{"formula": "tetragonal tantalum trialuminide (TaAl3)", "sg": "I4/mmm", "case": "D022 structure, in tension along [111], other stresses relaxed", "xc": "r2SCAN", "distance between the Ta-Al neighbours that the load stretches most (at 12.5% tensile strain) [Å]": 3.147}